An O atom (bonded to 1 In, 1 Ga and 1 Zn; to 2 In, 1 Ga and 1 Zn without the defect; 2.83 Å from the defect) at an O vacancy (charge +2; the missing O was bonded to 1 In, 2 Ga and 1 Zn; nearest metals Ga at 1.9 Å, Ga at 2.0 Å, Zn at 2.1 Å, In at 2.5 Å and Zn at 3.7 Å) in amorphous InGaZnO4 of low density (5.24 g/cm³) was studied in HSE06 on r²SCAN geometries (remark: such values missed their lab check; a learned potential made the glass; includes a lasting rearrangement of the glass), where its quadrupole coupling C_Q of ¹⁷O equals 4.79 MHz.

a wurtzite-phase Ga0.67Sc0.33N (0001) layer between two grounded N-terminated MoN (0001) contacts (8 cation planes thick, ordered alloy with zigzag chains of the rarer cation, NiAs-type MoN strained to fit the film, abrupt single-domain model, planes counted from the interface that the polarization points away from) was studied in r²SCAN+rVV10 (remark: not checked against measurements; an electrode reconstructed), where its density of states at the Fermi level in cation plane 1 equals 0.020 per eV per cation, its density of states at the Fermi level in cation plane 2 equals 0.0097 per eV per cation, its density of states at the Fermi level in cation plane 3 equals 0.0026 per eV per cation, its density of states at the Fermi level in cation plane 4 equals 0.0010 per eV per cation, its density of states at the Fermi level in cation plane 5 equals 0.00086 per eV per cation and its density of states at the Fermi level in cation plane 6 equals 0.0015 per eV per cation.

the complexation of aqueous WO2(OH)2(H2O)2 by C4H6O5 to form WO(C4H4O5)(OH)2 plus 3 H2O (ligand, in any protonation state: L-malate) was studied in PBE0-D3(BJ)/SMD//B3LYP-D4 with 12 explicit outer waters (remark: not checked against measurements, and ωB97M-V/SMD's mean absolute error on binding constants is 1.8 log units), where its log10 of the equilibrium constant at 25 °C equals 6.5.

Within hybrid DFT (HSE06), Al on Zn's site next to a vacancy of Zn in wurtzite ZnO (space group P63mc) (charge +1, spin 1, about Cs symmetry, nucleus: O with 4 Zn at 1.95 to 1.99 Å, 3.02 Å from the atom with the most spin, mean of 2 alike) is found to have a net p spin on the atom (in its PAW sphere) of 0.032 electrons.

Within optB88-vdW//rev-vdW-DF2, the reaction CH3CH2CH2CH3* → CH3CH2CH2CH2* + H* on Ir(111) (remark: not checked against measurements) is found to have a reaction energy (each species adsorbed separately) of -0.06 eV.

The 11 non-hydroxyl O atoms (those within 4 Å of the defect) at interstitial H (charge -1; as a hydroxyl; nearest metals Zn at 2.2 Å, Zn at 2.3 Å, Zn at 2.4 Å, Zn at 2.6 Å and In at 2.8 Å) in amorphous oxide of In and Zn in the atomic ratio 1:3 was studied in DFT (r2SCAN) (remark: not checked against measurements; a learned potential made the glass; it may ionize in a larger cell; metals trap two of the electrons, and in HSE06 such forms are almost never as stable as charge +1; without the cell's charged background, about 0.2 eV higher per unit of positive charge), where its mean initial-state O 1s binding-energy shift (relative to the same atoms without the defect) equals -0.10 eV.

Within rev-vdW-DF2, the CH adlayer on the Si-terminated C54 TiSi2(111) surface (lateral cell area: 1.36 nm²) (remark: not checked against measurements; the surface itself rearranges) is found to have a mean formation energy per adsorbate (5.1 per nm², against CH4(g) and H2(g)) of 1.10 eV, a mean formation energy per adsorbate (8.8 per nm², against CH4(g) and H2(g)) of 1.30 eV, a mean formation energy per adsorbate (11.0 per nm², against CH4(g) and H2(g)) of 1.38 eV and a mean formation energy per adsorbate (11.7 per nm², against CH4(g) and H2(g)) of 1.50 eV.

Within DFT (PBEsol), Sc-doped polar orthorhombic HfO2 (Pca2₁) with Sc on 6.25% of cation sites and charge-compensating vacancies on 1.56% of O sites (σ = 0, Hf30Sc2O63 SQS (one configuration), homogeneous P reversal through Pbcm, O anions traversing the metal planes) (remark: not checked against measurements) is found to have a switching barrier of 166.0 meV per formula unit, an energy of the reversed state relative to the start, with the dopants left in place of 1.8 meV per formula unit and a spontaneous polarization (half the charge switched along c) of 67.2 μC/cm².

Within HSE06 at r²SCAN's lattice, the H-N pair (H_i–N_i) in GaN (gallium(III) nitride) (charge +1, C1 symmetry, local vibrational mode: the 3rd highest of 7, mainly a stretch of N-N) is found to have a harmonic wavenumber of 1336 cm-1.

Within r²SCAN+rVV10, initially clean Pt(110) after adsorption of 4.6 Cl atoms per nm² (A = 0.87 nm² per surface cell) (remark: its electronic state is in doubt; r2SCAN+rVV10's magnetism here may be an artefact) is found to have a number of broken back bonds in the cell of 0.0.

Within scalar-relativistic r²SCAN, the C–Bi pair (neutral atoms, isolated) (most stable electronic state found) is found to have a highest occupied orbital energy (0.5 Å apart) of -2.91 eV, a highest occupied orbital energy (0.6 Å apart) of -2.61 eV, a highest occupied orbital energy (0.7 Å apart) of -2.27 eV, a highest occupied orbital energy (0.8 Å apart) of -1.89 eV, a highest occupied orbital energy (0.9 Å apart) of -1.99 eV and a highest occupied orbital energy (1 Å apart) of -2.55 eV.

the gas-phase reaction vtms → Si(CH3)3 + CH2CH (vtms: vinyltrimethylsilane, SiC5H12) was studied in r²SCAN-D4//PBE0-D3(BJ) (remark: not checked against measurements), where its reaction enthalpy at 298 K equals 386.4 kJ/mol.

Within DFT (r2SCAN), C on Al's site next to a vacancy of Al in α-Al2O3 (space group R-3c) (charge -3, C3 symmetry, atom: the defect's C, with 3 O as neighbours) is found to have an on-site force constant (stiffest axis, with all other atoms held) of 43.2 eV/Å², an on-site force constant (middle axis, with all other atoms held) of 43.0 eV/Å² and an on-site force constant (softest axis, with all other atoms held) of 19.3 eV/Å².

Within dielectric-dependent range-separated hybrid r²SCAN, a single bismuth atom adsorbed on a suspended InSe monolayer (remark: the defect holds the carrier little better than the perfect sheet does; such values missed their lab check) is found to have a transition level above valence band (+2/+1) of 0.14 eV, a transition level below conduction band (+2/+1) of 3.04 eV and a transition level relative to the vacuum level (+2/+1) of -6.80 eV.

Within r²SCAN+rVV10, the removal of one surface atom as Cu(g) on initially clean Cu(111) after adsorption of 1.5 S atoms per nm² (A = 0.66 nm² per surface cell) (remark: not checked against measurements; an upper bound) is found to have a removal energy (at the easiest site found, with any ligands taken from the surface) of 4.75 eV.

Bi_Sn defect in a free-standing 1T-SnS2 monolayer was studied in hybrid DFT (HSE06), where its highest stable charge equals 1 e and its lowest stable charge equals -1 e.

The reaction Ru(PhEt)(Et-chd) → Ru(PhEt)* + Et-chd (Ru(PhEt)(Et-chd) = (1-ethyl-1,4-cyclohexadiene)(ethylbenzene)ruthenium) at a full inhibitor layer of (dimethylamino)trimethylsilane (bound by SiMe3(NMe2) + H* → SiC3H9* + C2H7N; 2.8 per nm²), less one molecule per cell, on amorphous SiO2 with 4.1×10¹⁴ OH/cm² (1.45 nm² surface unit cell, gas-phase pressure of 10 Pa) was studied in transition-state theory on ωB97M-V//r²SCAN+rVV10 (remark: not checked against measurements; a spectator ligand has slipped on or left its metal; from a constrained structure, not a true saddle; one patch of a glass that a learned potential made; the constraint may raise the top; the slab has a lower form; the top is only rough; with estimated vibrations), where its log10 of the net rate per site in s⁻¹, ignoring competing reactions (150 °C) equals -27.5, its log10 of the net rate per site in s⁻¹, ignoring competing reactions (250 °C) equals -22.7 and its log10 of the net rate per site in s⁻¹, ignoring competing reactions (350 °C) equals -19.4.

Within DFT (r2SCAN), Ag at the Σ19 (116)[1-10] symmetric tilt grain boundary in bcc Mo (substituting on the most open Mo site, one solute atom per 0.61 nm²) (remark: this method missed its lab check) is found to have a segregation energy from a substitutional site in bulk Mo (negative if bound) of -1.33 eV.

Within HSE06 on r²SCAN geometries, an O atom (bonded to 2 In and 1 Ga at 1.84 to 2.10 Å) in amorphous 3:1:2 indium-gallium-zinc oxide (pristine, quenched model 4) (remark: such values missed their lab check; a learned potential made the glass) is found to have a quadrupole coupling C_Q of ¹⁷O of 5.11 MHz.

The reaction Hf(NMe2)4 → C8H23HfN4* + H* (by C-H scission; Hf(NMe2)4 = tetrakis(dimethylamido)hafnium) at a full inhibitor layer of (dimethylamino)trimethylsilane (bound by SiMe3(NMe2) → SiC5H14N* + ½ H2; 2.0 per nm²) on clean Co(0001) (slab cell with a surface area of 1.47 nm²) was studied in r²SCAN+rVV10 (remark: an unconfirmed saddle; the inhibitors move aside, over an unknown barrier), where its Bader charge of the reacting Co atom at the transition state equals 0.12 e, its Bader charge of the reacting C atom at the transition state equals 0.24 e and its Bader charge of the reacting H atom at the transition state equals -0.22 e.

The reaction Hf(MeCp)2Me(OMe) → Hf(MeCp)2(OMe)* + Me* (Hf(MeCp)2Me(OMe) = methoxo(methyl)bis(methylcyclopentadienyl)hafnium) at a full inhibitor layer of 3-hexyne (bound by hexyne → C6H9* + ½ H2; 3.2 per nm²), less one molecule per cell, on clean Ru(0001) (slab cell with a surface area of 1.57 nm²) was studied in r²SCAN+rVV10 (remark: not checked against measurements; a product has no bond to the surface, and might desorb), where its reaction energy (from the separated reactants to the adsorbed products) equals 0.06 eV.

Within rev-vdW-DF2//r²SCAN+rVV10, the etch step (*Ge)(*Si)SiCl2 → the surface without it + SiCl2(g) (SiCl2 leaving; once the site has reacted with 1 HCl) on Si0.5Ge0.5(100)-(2×1), with one Cl on each dimer atom (A = 1.22 nm² per surface cell) (remark: r2SCAN+rVV10 missed its lab check on barriers; a lower path may exist; includes the strain of a crowded layer; one random arrangement of the alloy; the product is barely a minimum; the saddle may be that of another motion) is found to have a reverse barrier (from the adsorbed products) of 0.07 eV.

Within r²SCAN+rVV10 on rescaled r²SCAN geometries, F bound to a monovacancy in Ag (elemental silver) (space group Fm-3m) (F at a site neighboring 12 Ag) (remark: not checked against measurements; it has a very soft mode at the vacancy, so its vibrations are rough) is found to have a binding energy of interstitial F to the vacancy (positive if they attract, with zero-point energy from r2SCAN) of 1.45 eV.

Within DFT (r2SCAN), Ru_Zr in a-ZrB2 (avg. over sites) (remark: not checked against measurements; a learned potential made the glass) is found to have a substitution energy (against bulk Ru and bulk Zr) of 1.53 eV.

an antiparallel bilayer of ZrSe2 in AbC AcB stacking (sites lettered from the bottom, anions in capitals) was studied in HSE06 on r²SCAN+rVV10 geometries (remark: not checked against measurements), where its calculated band gap equals 1.13 eV.

The etch step HCl(g) → Cl (on 3 Ta) + H (on 3 Ta) (HCl breaking its H-Cl bond) on clean Ta(110) (A = 1.23 nm² per surface cell) was studied in RPBE//r²SCAN+rVV10 (remark: not checked against measurements), where its reaction energy (from the separated reactants to the product) equals -2.84 eV.

Within scalar-relativistic r²SCAN, an isolated pair of neutral Zn and Br atoms (lowest electronic state found, head-on collision, by centre-of-mass energy) (remark: not checked against measurements) is found to have a distance of closest approach (at 1 eV) of 1.762 Å, a distance of closest approach (at 3 eV) of 1.671 Å, a distance of closest approach (at 10 eV) of 1.497 Å, a distance of closest approach (at 30 eV) of 1.279 Å, a distance of closest approach (at 100 eV) of 1.018 Å and a distance of closest approach (at 300 eV) of 0.803 Å.

Within rev-vdW-DF2, CH4* → CH3* + H* on Rh(111) precovered with 4.0 CHC/nm² (lateral cell area: 1.01 nm²) (remark: this method missed its lab check on clean surfaces' barriers; the surface itself rearranges; the layer rearranges into a lower form than its reference) is found to have an activation barrier from the adsorbed reactant of 0.78 eV, a reverse activation barrier from the separately adsorbed products of 0.61 eV, an energy of the transition state relative to the gas-phase reactant of 0.56 eV and an energy of the transition state less that on the clean surface, both relative to the gas of 0.08 eV.

HCN(ads) → CH(ads) + N(ads) on IrAl(110) with mixed Al/Ir termination was studied in optB88-vdW//rev-vdW-DF2 (remark: the same calculation in rev-vdW-DF2 missed its lab check), where its activation barrier from the adsorbed reactant equals 1.30 eV and its energy of the transition state relative to the gas-phase reactant equals 0.22 eV.

Within binary-encounter-Bethe (BEB) theory on Hartree-Fock orbitals with an ωB97M-V threshold, gaseous AlHMe2 (name: hydridodimethylaluminium (DMAH)) (remark: not checked against measurements) is found to have an electron-impact ionization rate coefficient (Maxwellian electrons, kT = 2 eV) of 2.3e-16 m³/s, an electron-impact ionization rate coefficient (Maxwellian electrons, kT = 3 eV) of 2e-15 m³/s, an electron-impact ionization rate coefficient (Maxwellian electrons, kT = 5 eV) of 1.4e-14 m³/s and an electron-impact ionization rate coefficient (Maxwellian electrons, kT = 10 eV) of 7.1e-14 m³/s.

gaseous Si(OMe)3(OCH2CF3)⁺ (doublet, cation of: trimethoxy(2,2,2-trifluoroethoxy)silane) was studied in ωB97X-D3(BJ), where its highest Hirshfeld spin population on one methoxo ligand equals 0.86 and its Hirshfeld spin population on the 2,2,2-trifluoroethoxo ligand equals 0.00.

an isolated pair of neutral Ne and Y atoms (lowest electronic state found, classical scattering by the repulsive part of the potential, by centre-of-mass energy) was studied in scalar-relativistic MP2 (remark: not checked against measurements; less sure, as one determinant describes the pair poorly), where its momentum-transfer cross section (at 100 eV) equals 3.13 Å², its momentum-transfer cross section (at 300 eV) equals 1.78 Å², its momentum-transfer cross section (at 1000 eV) equals 0.892 Å² and its momentum-transfer cross section (at 3000 eV) equals 0.402 Å².